Simulation summary

r2SCAN predicts that an O atom (neighbours Ga at 1.82 Å (which has 3 O), Zn at 2.01 Å (4 O), In at 2.06 Å (6 O); 2.92 Å from the defect) at an O vacancy (charge +1; the missing O was bonded to 1 Ga and 2 Zn; nearest metals Ga at 1.8 Å, Zn at 2.0 Å, Zn at 2.2 Å, Zn at 3.0 Å and Ga at 3.6 Å) in amorphous InGaZnO4 of low density (5.24 g/cm³) (remark: not checked against measurements; a learned potential made the glass; this form is never the stable one in HSE06) has a ¹⁷O isotropic hyperfine coupling constant of -55.3 MHz, a ¹⁷O hyperfine principal value (smallest in magnitude) of -36.3 MHz, a principal ¹⁷O HFCC (middle in magnitude) of -36.8 MHz and a principal value of A(¹⁷O) with the largest magnitude of -92.7 MHz.